YTe7 (Pm-3m) / PBE / net spin moment: 0.00 μB/atom
ThP2Se6 (P42/m) / r²SCAN+rVV10 / volumetric mass density: 4.89 g cm⁻³ / formation energy ΔEcp relative to the most competing phases: -36 meV atom⁻¹ / cohesive energy (E_coh): 4.07 eV/atom
OsReO6 (P4/mmm) / r2SCAN / volumetric mass density: 7.50 g cm⁻³ / cohesive energy (E_coh): 5.52 eV/atom / DOS(EF): 0.204 per eV per atom
Mg2SnS4 (I-4) / r2SCAN / electron density-of-states effective mass: 0.35 m_0 / m*e along the lightest axis: 0.34 m_0 / electron effective mass in the heaviest direction: 0.43 m_0 / energy separation to the next conduction band at the CBM: 1.17 eV / hole DOS mass: 8.22 m_0 / mh* along the lightest direction: 1.30 m_0
LaIBr2 (P21/m) / HSE06 / computed bandgap energy: 3.85 eV
Li3Zn (Fm-3m) / r2SCAN / formation energy: -0.08 eV/atom
ScSn (I41/amd) / r2SCAN / formation energy: -0.69 eV/atom
CsBa(CO3)F (P-6m2) / r2SCAN / volumetric mass density: 4.18 g cm⁻³ / formation energy ΔEcp relative to the most competing phases: 6 meV atom⁻¹ / cohesive energy (E_coh): 5.40 eV/atom
MgThO3 (Pnma) / r2SCAN / net spin moment: 0.00 μB/atom
Cs4MgBr6 (P4/mnc) / r2SCAN / formation energy: -1.94 eV/atom
Ba2TeO4 (Fmm2) / r2SCAN / net spin moment: 0.00 μB/atom
LaCCl (C2/m) / r2SCAN / formation energy: -1.51 eV/atom
LiNiF3 (Imm2) / harmonic phonons (r²SCAN+U, with PBE+U's Born charges) / lowest optical phonon frequency at Γ from r2SCAN+U (negative if imaginary): 201 1/cm / highest zone-centre mode frequency from r²SCAN+U, neglecting LO–TO splitting: 472 1/cm / minimum phonon frequency over cell-doubling q-points calculated with r2SCAN+U (negative values indicate imaginary modes): 60 1/cm / imaginary soft-mode frequency from r2SCAN with a Hubbard U correction (most negative value, 0 if none): 0 1/cm / maximum phonon frequency (r2SCAN+U): 593 1/cm / centroid of the r2SCAN+U phonon DOS: 296 1/cm
alpha-germanium selenide (Pnma) / HSE06 with spin-orbit coupling / HSE06 direct–fundamental gap difference including SOC: 0.35 eV / HSE06 energy gap without minus with spin-orbit interaction: 0.03 eV
Th2Si(P2O7)3 (P21) / r2SCAN / ε∞: 2.72 / frequency of the softest optical mode at the Brillouin-zone center: 35 1/cm / maximum phonon frequency ω_max at Γ (with NAC): 1286 1/cm
Nb2Ni7Ga5 (P-3m1) / r2SCAN / incompressibility: 188 GPa
LiCa2Pt2 (Immm) / r2SCAN / net spin moment: 0.00 μB/atom
TaO2I (Cmcm) / r²SCAN+D4 / mh* along the lightest direction: 0.43 m_0 / highest hole effective mass in any crystal direction: 2.91 m_0 / splitting between the top two valence bands at the VBM: 0.27 eV / mean valence-band hole mass parallel to the layers: 0.66 m_0
HoScB4 (Pbam) / r2SCAN / phonon-limited resistivity at 300 K along the most conductive direction (r2SCAN): 29.73 micro-ohm cm
Ca3AsBr3 (Pm-3m) / DD-RSH-CAM with spin-orbit coupling / computed minimum direct energy gap less the fundamental gap with the dielectric-dependent range-separated hybrid DD-RSH-CAM: 0.00 eV
Zr(BO3)F (Pmma) / an optimally tuned hybrid (PBE-based, with a spin-orbit correction) / computed Eg^dir − Eg (optimally tuned hybrid): 0.32 eV
Ba3Sr2Ge3 (Fmmm) / r2SCAN / volumetric mass density: 4.64 g cm⁻³ / cohesive energy (E_coh): 3.29 eV/atom / DOS(EF): 0.355 per eV per atom
NaBaP (P-62m) / optB86b-vdW / volumetric mass density: 3.80 g cm⁻³ / formation energy ΔEcp relative to the most competing phases: -75 meV atom⁻¹
LaRhSb (Pnma) / PBEsol, Reuss's bound at 300 K / Reuss lower bound on the bulk modulus at T = 300 K from GGA-PBEsol: 99.7 GPa